First-principles data

Formula & Case & Method & Remark & Segregation energy from a substitutional site in bulk W (negative if bound) [eV] \\
\hline
F-doped Σ13 (510)[001] symmetric tilt grain boundary in bcc W & substituting for W 1.4 Å from the boundary plane, one solute atom per 0.77 nm² & r2SCAN meta-GGA & this method missed its lab check & -2.15 \\